crystal & symmetry & system & functional & V/N [A^3/atom] \\
\hline
YTeH & P-6m2 & uniaxial [0001] strain of -1.2% & MS-PBEl & 19.5 \\
BeZnSeTe & Pmm2 & uniaxial [001] strain of +1.5% & PET-OMat-S+D3(BJ) (machine-learned potential) & 22.2 \\